First-principles data

r2SCAN predicts that orthorhombic Ba1 I2 Mg1 S2 Sr1 (Cmcm) has an electron effective mass of 0.45 m₀.
HSE06+D3(BJ) gives triclinic C16H14IN3S2 (P1) an electron effective mass of 3.37 m₀.
r2SCAN predicts that Ba4CdO5 (I4/m) (on the lattice of Ba4SrO5) has an electron effective mass of 0.41 m₀.
r2SCAN gives tetragonal Be2 P4 Pb1 Sn1 (I-4) an electron effective mass of 0.31 m₀.
OFR2 gives tetragonal Cu1 Mg1 Rb1 Te2 (I-4m2) (uniaxially strained by +3% along [110]) an electron effective mass of 0.19 m₀.
TASK gives monoclinic C8H6N2S6 (P21/c) an electron effective mass of 0.81 m₀.
r2SCAN gives Y2ScTiO6 (R-3) an electron effective mass of 1.94 m₀.
r2SCAN gives rhombohedral K3 Se1 Ta1 Te3 (R3m) an electron effective mass of 1.00 m₀.
mBJ gives trigonal Al1 In1 S6 Si2 (P312) an electron effective mass of 0.34 m₀.
PBEsol predicts that tetragonal Cl2 Cs1 I1 Li2 (I-42m) has an electron effective mass of 0.39 m₀.
LMBJ predicts that orthorhombic Ca1 N6 (Fddd) has an electron effective mass of 1.09 m₀.
PBEsol predicts that monoclinic Br5 Pb4 Sb1 (C2/m) (cell parameters taken from Ba4SbBr5) has an electron effective mass of 0.37 m₀.
GLLB-SC predicts that C10H6Tl2F4N4 (C2/m) (at 2 GPa) has an electron effective mass of 1.89 m₀.
SCAN+rVV10 gives BaSr2Sc2O6 (I4/mmm) an electron effective mass of 1.05 m₀.
BEEF-vdW gives hexagonal Cu2 Ga1 In1 O4 (P-6m2) an electron effective mass of 0.43 m₀.
PBEsol gives tetragonal Cs2 H4 Ni1 (I4/mmm) an electron effective mass of 0.55 m₀.
HSE06+D3(BJ) gives monoclinic C2 N2 Se4 (P21/c) an electron effective mass of 1.40 m₀.
r2SCAN predicts that MgZn6Se5Te2 (R3m) (-1.6% biaxial strain in the (0001) plane) has an electron effective mass of 0.13 m₀.
r2SCAN+D3(BJ) predicts that orthorhombic H1 S1 Sc1 Se1 (Cmc21) has an electron effective mass of 1.01 m₀.
PBEsol predicts that monoclinic Al1 In1 N4 Y2 (C2/m) (remark: doubtful) has an electron effective mass of 0.48 m₀.
PBEsol gives PbCd3S3Te (R3m) an electron effective mass of 0.15 m₀.
rVV10 gives C9H4ClN3S2 (P21/c) an electron effective mass of 5.12 m₀.
r2SCAN gives BaScCuSe3 (Cmcm) an electron effective mass of 0.68 m₀.
PBEsol predicts that hexagonal Ca1 H6 Lu1 Na1 (P-6) ((11-20) biaxial strain, ε = +0.8%) (remark: doubtful) has an electron effective mass of 1.06 m₀.
r2SCAN predicts that triclinic Ag2 Ba1 Ge1 S1 Se3 (P1) (remark: doubtful) has an electron effective mass of 0.45 m₀.
r2SCAN+D3(BJ) gives triclinic C6H5FN2 (P-1) (remark: doubtful: the k-points may have missed a band edge, or a crossing of bands) an electron effective mass of 5.34 m₀.
r2SCAN+D3(BJ) predicts that RbCaCO3F (P-6m2) has an electron effective mass of 0.57 m₀.
r2SCAN predicts that rhombohedral BiFeO3 (R3c) (remark: doubtful) has an electron effective mass of 4.26 m₀.
r2SCAN+rVV10 gives C16H22Br6F2N2Sn (P-1) an electron effective mass of 2.48 m₀.
LDA gives monoclinic arsenous chloride (P21/c) (under 8 GPa) an electron effective mass of 1.09 m₀.
rVV10 predicts that monoclinic C2H8IN (C2/m) has an electron effective mass of 0.80 m₀.
r2SCAN gives rhombohedral Cd3 Mg1 Se1 Te3 (R3m) an electron effective mass of 0.12 m₀.